Within PBEsol ΔSCF on r2SCAN+rVV10 geometries, a surface W atom (bonded to H and 10 W, and to 2 C and Ru of the adsorbate; 0.3 Å above the adsorbate-free surface's top heavy atom) beside intact adsorbed RuCpEt(CO)2 on bare W(110) (coverage 0.88 per nm²) (remark: its lab check passed, but had no case like this) is found to have a W 4f7/2 core-level binding energy (CLBE, Fermi-level reference, aligned to one measured peak) of 31.67 eV and a W 4f7/2 relative binding energy (substrate line set to zero) of 0.28 eV.